Computed values

[r²SCAN+U] CaLaNiFeO6 in Pc, calculated at 300 K: cubic anharmonicity of the forces at classical thermal amplitudes as a percentage of the harmonic term = 17, percentage of the inverse lifetime of heat-carrying phonons due to four-phonon collisions = 7, off-diagonal contribution to lattice thermal conductivity in percent = 18